When Mg substituting for B neighboring C substituting for B in zinc-blende BN (charge -1, spin 1/2, about C1 symmetry, nucleus: B with 4 N at 1.50 to 1.58 Å, 2.36 Å from the atom with the most spin) is calculated with DFT-HSE06 (remark: this charge is never the stable one; in a test radical the isotropic part was over 25% off the all-electron value), the isotropic hyperfine parameter a for ¹¹B is 26.6 MHz and the ¹¹B anisotropic hyperfine constant b (A∥ = a + 2b) is 2.08 MHz. We ran DFT-r2SCAN on Mg substituting for Ga neighboring In substituting for Ga in β-Ga₂O₃ (C2/m) (charge -1, on the Ga site with 6 O at 1.94 to 2.07 Å, atom: In with 6 O at 2.09 to 2.21 Å, part of the defect) and found that its net Bader charge on In in the ground state is 1.97 e. We ran rev-vdW-DF2 on S in place of one Si atom 2.6 Å below the Si/Ti-terminated Ti5Si3(0001) surface and found that its height of the sulfur atom over the uppermost atoms of the pristine surface is -2.62 Å, its off-centre displacement of the sulfur atom is 0.09 Å, its distance from the sulfur atom to its nearest titanium neighbor is 2.51 Å, its Bader charge on S is -1.56 e and its maximum atomic displacement d_max in the host is 0.10 Å. We ran rev-vdW-DF2 on the SiH₃SiHSiH₃ adsorbate on the CoSi(100) slab with mixed Co–Si termination and a pre-existing adlayer of 3.4 CH₂CHCH₂ units per nm² (1.17 nm² cell) (remark: the layer rearranges into a higher form than its reference, and a lower one may exist) and found that its shortest Si–Co bond length between adsorbate and surface is 2.23 Å, its shortest Si-Si bond length at the adsorbate/surface interface is 2.54 Å, its shortest H–Si bond length between adsorbate and surface is 1.90 Å, its shortest H–Co bond length between adsorbate and surface is 1.51 Å, its longest Si-H bond length in the adsorbate is 1.84 Å and its largest Si-Si bond length inside the adsorbate is 2.39 Å. When an unsupported Ø 0.45 nm nanowire with [111] axial orientation, made of Nb₃Al (Pm3̄n) (8 atoms per repeat, as Al2Nb6, 300 K, current along the wire) is calculated with RPBE on rescaled r2SCAN geometries (remark: not checked against measurements; partly reconstructed from the ideal cut; functionals differ widely on its moments), the Sharvin conductance at a Fermi-level offset of -0.2 eV is 1.04 G₀, the Sharvin conductance at a Fermi-level offset of -0.1 eV is 0.966 G₀, the Sharvin conductance at a Fermi-level offset of +0.1 eV is 0.919 G₀ and the Sharvin conductance at a Fermi-level offset of +0.2 eV is 0.401 G₀. When the reaction Ta-N-H* + Ti(NMe2)4 → Ta-N-Ti(NMe2)3* + HNMe2 (next cycle's ligand exchange; following N-H* + TaCl5 → N-TaCl4* + HCl and then N-TaCl4* + NH3 → N-TaCl3(NH2)* + HCl and then N-TaCl3(NH2)* + NH3 → N-TaCl2(NH2)2* + HCl and then N-TaCl2(NH2)2* + NH3 → N-TaCl(NH2)3* + HCl and then N-TaCl(NH2)3* + NH3 → N-Ta(NH2)4* + HCl; the grafted Ta is bonded to one NH of the surface) on β-Si3N4(0001) with 6.0 NH2 and 6.0 NH per nm² (1.50 nm² cell) is calculated with HSE06-D3(BJ)//r2SCAN+rVV10 (remark: not checked against measurements; other bonds change too), the overall reaction energy ΔE (isolated reactants → isolated products) is -0.37 eV, the reaction energy from isolated reactants to adsorbed products (before desorption) is -1.00 eV and the desorption energy of the gas-phase product is 0.63 eV. When the [112̄]-oriented open step edge on the (111) face of NiSi₂ (fluorite structure, unreconstructed, terrace ending in a whole Si-Ni-Si layer, one layer high, from the vicinal (375) surface with terraces 9.5 Å wide, third lowest-energy edge termination in PBEsol at midway chemical potentials, whose least coordinated atom is Ni with 4 neighbours, with 1 fewer Si atom per period than the crystal and its terraces would have, mean over the Ni atoms with 7 neighbours within 2.80 Å) is calculated with DFT-PBEsol, the displacement Δz from the ideal bulk site along the outward normal of the vicinal surface is -0.05 Å, the mean bond strain with respect to the bulk crystal is -0.8 % and the centre of gravity of the occupied d states referenced to the Fermi energy is -3.24 eV. When the reaction Ti(N(CH3)2)3(Cp)* → Ti(CH3NCH2)(N(CH3)2)2(Cp)* + H* on Si-terminated C54-TiSi2(111) precovered with 3.3 N(CH3)2 per nm² (1.82 nm² cell) is calculated with rev-vdW-DF2 (remark: the surface itself rearranges), the TS C···H distance (bond cleavage) is 1.93 Å, the imaginary frequency of the transition state (magnitude, rigid slab) is 54 cm⁻¹, the net charge on the adsorbate at the saddle point (Bader partitioning) is -0.32 e and the zero-point energy contribution to the forward activation barrier is -0.12 eV. We ran HSE06 + one-dimensional multiphonon theory on a missing Ga atom neighboring W substituting for In in InGaZnO₄ (P2/m) (with its cations ordered, on the In site with 6 O neighbours at a mean 2.19 Å, net spin 2 μB at charge +2 and 1 μB at charge +1) (remark: from an extrapolated curve; other routes probably dominate; such values missed their lab check badly, and real capture can be far faster) and found that its σ_n (direct multiphonon, 300 K, q = +2) is 6.7e-19 cm², its σ_n (direct multiphonon, 150 K, q = +2) is 9.3e-20 cm², its σ_n (direct multiphonon, 450 K, q = +2) is 3.5e-18 cm², its electron trapping coefficient at 300 K via direct multiphonon emission, trap charge state +2 prior to capture is 1.6e-11 cm³/s and its E_σ for electron capture near 300 K, initial charge state q = +2 is 0.10 eV. When tetragonal (P42/nmc) HfO2 with Lu on 6.25% of the cation sites and compensating vacancies on 1.56% of the O sites (clamped to the polar phase's (001) plane at -2% biaxial strain, in its own lowest orientation, one quasi-random Hf30Lu2O63 cell) is calculated with DFT (LDA) (remark: the same calculation in r2SCAN+rVV10 missed its lab check), the mean static relative permittivity at constant strain is 35.3, the static ε_zz at fixed strain, z along the film normal and the fourfold axis normal to z is 43.9, the lowest principal clamped static permittivity ε^S is 20.6, the intermediate principal value of the clamped static dielectric tensor is 38.4 and the largest principal static relative permittivity ε^S is 46.9. When Li migration by the vacancy mechanism in TiSi (Pnma) (on Si's site, paired with a vacancy of Si, axes b < c < a) is calculated with RPBE on r2SCAN geometries (remark: not checked against measurements; activation energies built on it missed their lab check), the E_m along [010] is 2.33 eV, the upper bound on E_m for in-plane migration in (001) is 2.66 eV, the upper bound on the migration barrier for three-dimensional diffusion is 2.80 eV and the energy of the highest solute–vacancy exchange transition state above the lowest-energy solute–vacancy pair is 2.33 eV. When the gas-phase dissociative ionization e⁻ + AlCl2(hmds) → AlCl(hmds) + Cl⁺ + 2 e⁻ (hmds: bis(trimethylsilyl)amido) is calculated with r2SCAN-D4//ωB97X-D3(BJ) (remark: not checked against measurements), the thermochemical threshold at 0 K is 18.09 eV. When a bilayer of BiTeBr (Te-Bi-Br from the bottom) on BiTeBr (Br-Bi-Te from the bottom) in AcB CbA stacking (sites lettered from the bottom, anions in capitals) is calculated with optB86b-vdW (remark: not checked against measurements), the VBM energy with the top-side vacuum level set to zero is -6.270 eV and the E_C − E_vac,top is -4.973 eV. When Ba-doped polar orthorhombic Hf₀.₅Zr₀.₅O₂ (Pca2₁) with Ba on 6.25% of cation sites and charge-compensating vacancies on 3.12% of O sites ((001) film at 0% biaxial strain, one quasi-random Hf15Zr15Ba2O62 cell) is calculated with DFT (LDA) (remark: not checked against measurements), the a-axis length is 5.240 Å, the b is 4.992 Å and the c-axis lattice constant is 5.069 Å. We ran r2SCAN+rVV10 on the removal of one surface atom as AlBr3(g) on AlN(101̄0) passivated by one OH on each outermost Al and one H on each outermost N, after replacing 6.5 OH per nm² by Br (0.93 nm² cell) (remark: not checked against measurements; an upper bound; the starting surface has a lower form) and found that its energy required for removal at the least strongly held site found, any ligands being taken from the surface is 4.63 eV. When the surface step SiH₃N(CH₃)₂* → N(CH₃)₂* + SiH₃* on Si-terminated tetragonal WSi₂(112) with a preadsorbed CH₃ coverage of 4.8 nm⁻² (1.24 nm² cell) is calculated with optB88-vdW//rev-vdW-DF2 (remark: the same calculation in rev-vdW-DF2 missed its lab check on clean surfaces' barriers; the layer rearranges into a higher form than its reference, and a lower one may exist; it binds differently on the clean surface), the coverage-induced shift of the transition-state energy from its clean-surface value, both relative to the gas phase is 1.37 eV. When the oxidation reaction between H₂O₂(aq) and the silicon-carbon bond of Si(OH)F₂-CH₃ (cluster representation of a low-permittivity organosilicate) (3 further explicit waters, etchant at 1 mol/L, multistep oxidation) is calculated with r2SCAN-D4/SMD//B3LYP-D4 (remark: this method missed its lab check; in ωB97M-V/SMD it lies below a neighboring minimum, so is no barrier from that side), the G(TS1) − G(separated reactants) for Si–O bond formation with H transfer at 25 °C is 39.0 kJ/mol. When an In atom (neighbours O at 2.03, 2.14, 2.17, 2.21 and 2.61 Å; H at 1.85 Å; nearest metal In at 3.20 Å; 1.85 Å from the defect) at an O vacancy holding two H (charge 0; as two H on metals; the missing O was bonded to 3 Ga; nearest metals Ga at 1.6 Å, Ga at 2.1 Å, Ga at 2.4 Å, In at 3.3 Å and Ga at 3.4 Å) in amorphous In-Ga-O with In:Ga = 1:1 is calculated with DFT-r2SCAN (remark: such values missed their lab check, which had only other elements; a learned potential made the glass; includes a lasting rearrangement of the glass), the C_Q (e²qQ/h) of ¹¹⁵In is -267 MHz and the electric field gradient asymmetry parameter is 0.46. When AlCl₃* → AlCl₂* + Cl* on the Al-terminated Ni₂Al₃(101̄1) surface is calculated with r2SCAN+rVV10//rev-vdW-DF2 (remark: this method puts whole depositions too far uphill), the reaction energy E_rxn, non-interacting separate adsorbates is 0.19 eV. We ran PBEsol on HSE06 geometries on S on Si's site next to Se on Si's site in diamond cubic Si (Fd-3m) (charge +1, spin 1/2, about C3v symmetry, nucleus: Se with 3 Si at 2.41 Å, part of the defect, 4.19 Å from the atom with the most spin) (remark: probably depends on the cell's size; sensitive to the k-mesh; the isotropic part lacks core polarization; in a test radical the isotropic part was over 25% off the all-electron value) and found that its ⁷⁷Se isotropic hyperfine constant a_iso is 422 MHz and its uniaxial hyperfine parameter (A∥ − A_iso)/2 of selenium-77 is 2.81 MHz. When Y substituting for Al neighboring Mg substituting for Al in alpha-Al₂O₃ (R3̄c) (charge -1) is calculated with DFT-r2SCAN, the average Bader charge of 2 O atoms 1.5 Å from the defect center is -1.59 e, the Bader effective charge of an individual O atom at a distance of 2.2 Å from the defect center is -1.66 e, the Bader effective charge of an individual O atom at a distance of 2.5 Å from the defect center is -1.63 e, the Bader effective charge of an individual O atom at a distance of 2.6 Å from the defect center is -1.65 e, the Bader effective charge of an individual Al atom at a distance of 2.7 Å from the defect center is 2.51 e and the Bader effective charge of an individual O atom at a distance of 2.7 Å from the defect center is -1.61 e. When a hydroxyl's O at interstitial H (charge +1) in amorphous oxide with a metal composition of In:Ga:Zn = 2:1:2 is calculated with LAK with a full core hole on r2SCAN geometries (remark: such values missed their lab check; a learned potential made the glass; some sites aren't minima in HSE06; some sites include a lasting rearrangement of the glass), the O K-edge XAS onset energy averaged over 28 sites (at a cross section of 0.25 Mb, broadened by 1 eV, aligned to the experimental ZnO peak) is 533.45 eV, the minimum O K-edge absorption onset over 28 sites (cross-section threshold 0.25 Mb, 1 eV broadening, calibrated to the measured ZnO peak) is 532.50 eV, the highest O K-edge XAS onset energy among 28 sites (at a cross section of 0.25 Mb, broadened by 1 eV, aligned to the experimental ZnO peak) is 534.50 eV, the site-to-site variation in the oxygen K-edge onset (1σ, 28 sites) is 0.48 eV, the O K-edge XAS onset energy averaged over the 4 sites coordinated by 2 In (at a cross section of 0.25 Mb, broadened by 1 eV, aligned to the experimental ZnO peak) is 532.85 eV and the mean O K-edge onset energy of the 3 sites coordinated by 2 In and 1 Ga (at a cross section of 0.25 Mb, 1 eV broadening, aligned to the experimental ZnO peak) is 533.32 eV. When adsorbed HCHO on Ru(0001) with preadsorbed Cl at 5.9 atoms/nm² (1.02 nm² cell) is calculated with rev-vdW-DF2, the shortest C–Ru bond length between adsorbate and surface is 2.13 Å, the shortest O–Ru bond length between adsorbate and surface is 2.10 Å, the adsorbate C–H bond length is 1.10 Å and the adsorbate C–O bond length is 1.41 Å. When the etch step HF(g) → F (on 1 Ga) + H (on 1 As) (HF splitting its H-F bond, starting over Ga and As) on bare In0.5Ga0.5As(110) (1.46 nm² cell) is calculated with HSE06-D3(BJ)//r2SCAN+rVV10 (remark: not checked against measurements; the alloy is an ordered stand-in), the energy barrier from the adsorbed reactants to the transition state is 0.40 eV, the energy of the transition state with respect to the infinitely separated reactants is -0.11 eV and the reverse barrier is 0.47 eV. When interstitial hydrogen close to the interface of a-SiO₂ on 1L MoS₂ (0.4 Å into the monolayer MoS2 from interface 2, bonded to 1 O at charge +1, bonded to 1 S at charge -1, Fermi level at the VBM of monolayer MoS2, against H2 molecules) is calculated with HSE06+D3(BJ) (remark: one site in one model; its depth differs with its charge; not checked against measurements), the formation energy of the +1 charge state is -0.11 eV. We ran ωB97M-V//ωB97X-D3(BJ) on the gas-phase dissociation PH2(hmds)⁻ (in loosely held pieces) → PH2⁻ + hmds (hmds: bis(trimethylsilyl)amido) (remark: not checked against measurements; the ion is at best metastable) and found that its ΔE_diss(0 K) is 1.78 eV. We ran DFT-HSE06 on N on O's site in anatase TiO2 (I41/amd) (net spin 1 μB at charge 0 and 0 μB at charge -1) (remark: one charge is never the lowest (negative U)) and found that its mass-weighted atomic displacement between the relaxed 0 and -1 charge states is 1.66 amu^½ Å and its largest single-atom relaxation between charge states 0 and -1 is 0.12 Å. We ran DFT-r2SCAN on an O atom (bonded to 2 Ga and 1 Zn; 2.76 Å from the defect) at an O vacancy holding one H (charge +1; as H on metal; the missing O was bonded to 2 Ga and 1 Zn; nearest metals Ga at 1.8 Å, Ga at 2.7 Å, Zn at 3.0 Å, Zn at 3.5 Å and Ga at 3.6 Å) in amorphous Ga-Zn-O with Ga:Zn = 1:1 (remark: not checked against measurements; a learned potential made the glass; without the cell's charged background, about 0.2 eV higher per unit of positive charge; with the core hole its sign may differ) and found that its initial-state chemical shift of the O 1s binding energy from its mean in the defect-free film is 0.07 eV and its O 1s BE shift (initial state only, same atom, defective minus pristine) is -0.13 eV. When the Si-H cleavage reaction between the OH⁻ anion and SiGe in aqueous media (cluster model: SiH(GeH₃)F-H) (3 further explicit waters, etchant at 1 mol/L, associative path) is calculated with r2SCAN-D4/SMD//B3LYP-D4 (remark: this method missed its lab check; rough, as its top isn't a saddle), the maximum Gibbs energy rise from the reactants or any minimum to a later transition state at 25 °C is 32.7 kJ/mol and the log10(k_Eyring/s⁻¹) per bond at 25 °C with 1 mol/L etchant is 7.1. When CoPtO₂ (R3̄m) is calculated with TASK (remark: not checked against measurements), the product of bulk resistivity and electron mean free path for current along a, with constant mean free path is 14.9 ×10⁻¹⁶ Ω m², the c-axis ρ₀λ figure of merit in the constant-mean-free-path approximation is 48900 ×10⁻¹⁶ Ω m² and the (ρ₀λ)_avg, average over transport directions, constant mean free path is 22.4 ×10⁻¹⁶ Ω m². We ran HSE06 on r2SCAN geometries on an O atom (bonded to 1 In and 2 Ga; 2.79 Å from the defect) at interstitial H (charge -1; as a hydroxyl; nearest metals Ga at 2.4 Å, In at 2.7 Å, In at 2.8 Å, Ga at 2.8 Å and In at 3.0 Å) in amorphous In-Ga-O with In:Ga = 2:1 (remark: such values missed their lab check; a learned potential made the glass; it may ionize in a larger cell; metals trap two of the electrons, and in HSE06 such forms are almost never as stable as charge +1; the sign means little, as η is near 1) and found that its ¹⁷O quadrupole coupling C_Q (eQV_zz/h) is 4.53 MHz. When an ordered monolayer of the alkene C14H25F3 (Ge-H* + R-CH=CH2 → Ge-CH2CH2R*, R = 12,12,12-trifluorododecyl) on (2×1)-reconstructed Ge(100) surface with each dimer atom capped by a single H (3.13 molecules per nm², 2 per cell) is calculated with optB88-vdW on rev-vdW-DF2 geometries (remark: not checked against measurements), the monolayer formation energy per molecule from the uncoated substrate and the vapor (negative values favorable) is -2.67 eV.